Computed values

Compound & Symmetry & Case & Theory & Remark & Result \\
\hline
CsRb2Ag3As2 & R-3m, no. 166 & -3% biaxial strain in the (0001) plane & DFT-PBEsol & - & harmonic mean of the directional hole effective masses 0.409 mₑ; total energy per atom referenced to zero strain 7.345 meV per atom; mean in-plane stress (negative in compression) -1.356 GPa \\
Mg2Cd8S6TeSe3 & Pm & at 6 GPa & TASK & - & harmonic mean of the directional hole effective masses 0.608 mₑ \\
C10H15N3O8 & P1, no. 1 & - & r2SCAN+D3(BJ) & doubtful & harmonic mean of the directional hole effective masses 3.332 mₑ \\
Cs2ScI5 & P4/mmm, no. 123 & -1.5% uniaxial strain along [001] & DFT-r2SCAN & doubtful & harmonic mean of the directional hole effective masses 0.927 mₑ \\
MgCu2I4 & I-42m, no. 121 & - & MS0 & - & harmonic mean of the directional hole effective masses 0.830 mₑ \\
In4AlP4Sb & Imm2 & at 4 GPa & DFT (LDA) & - & harmonic mean of the directional hole effective masses 0.150 mₑ \\
strontium zirconium trioxide & Cmcm, no. 63 & at 7.5 GPa & DFT-PBEsol & doubtful & harmonic mean of the directional hole effective masses 1.794 mₑ \\
Cd2Zn2Se3Te & C2, no. 5 & -1% biaxial strain in the (001) plane & DFT-PBEsol & - & harmonic mean of the directional hole effective masses 0.184 mₑ; total energy per atom referenced to zero strain 1.399 meV per atom; mean in-plane stress (negative in compression) -0.744 GPa \\
C18H12N4 & P-1 & at 0.5 GPa & MVS & doubtful & harmonic mean of the directional hole effective masses 0.831 mₑ \\
t-hafnium(IV) oxide & - & -1.6% uniaxial strain along [110] & DFT-PBEsol & doubtful & harmonic mean of the directional hole effective masses 1.086 mₑ \\
SnZn5S3TeSe2 & Cm, no. 8 & - & DFT-PBEsol & doubtful & harmonic mean of the directional hole effective masses 0.348 mₑ \\
PbCrF4 & C2/m, no. 12 & - & LAK & - & harmonic mean of the directional hole effective masses 4.232 mₑ; largest on-site spin moment 3.702 μ_B \\
SeO2Cl2 & Fdd2, no. 43 & at 4 GPa & GLLB-SC & doubtful & harmonic mean of the directional hole effective masses 2.889 mₑ \\
C4H10N4O2 & P21/c, no. 14 & +3.6% shear strain between [010] and [001] & rVV10 & doubtful & harmonic mean of the directional hole effective masses 4.682 mₑ \\
Li4HF3 & Pm-3m & +0.75% uniaxial strain along [111] & DFT (LDA) & - & harmonic mean of the directional hole effective masses 1.834 mₑ; total energy per atom referenced to zero strain -0.009 meV per atom; σ (uniaxial, tension positive) 1.067 GPa \\
Cu4CdSi2S7 & C2 & - & mBJ & doubtful & harmonic mean of the directional hole effective masses 1.054 mₑ \\
BeAg2SiTe3S & P1 & - & rSCAN & - & harmonic mean of the directional hole effective masses 0.280 mₑ \\
TiBi2RuO6 & R3, no. 146 & - & DFT-PBEsol & - & harmonic mean of the directional hole effective masses 1.534 mₑ; Voigt–Reuss–Hill shear modulus 63.33 GPa; Hill-averaged Young's modulus 167.1 GPa; stiffness matrix element C11 298.4 GPa; stiffness matrix element C12 189.6 GPa \\
ScInS2 & P63/mmc, no. 194 & +1% biaxial strain in the (10-10) plane, other dimensions held & MGGAC & - & harmonic mean of the directional hole effective masses 0.343 mₑ \\
C2H6Hg & P21/c & - & DFT (LDA) & doubtful & harmonic mean of the directional hole effective masses 2.093 mₑ \\
C10HgMn2O10 & P-1 & at 3 GPa & optPBE-vdW & - & harmonic mean of the directional hole effective masses 3.390 mₑ \\
Sr2MnO3 & C2/c & +1% biaxial strain in the (001) plane & DFT-PBEsol & not the ground state; doubtful & harmonic mean of the directional hole effective masses 2.606 mₑ \\
IrTeBr & R3m, no. 160 & - & rVV10 & - & harmonic mean of the directional hole effective masses 1.090 mₑ \\
YLu2TaO7 & Cmcm, no. 63 & +2.25% biaxial strain in the (001) plane & DFT-PBEsol & - & harmonic mean of the directional hole effective masses 1.579 mₑ; total energy per atom referenced to zero strain 11.57 meV per atom; mean in-plane stress (negative in compression) 6.632 GPa \\